Computed values

* La2Rh2Pd [P4/mbm], (101) surface, 12.0 Å film: EV93 work function Φ 2.32 eV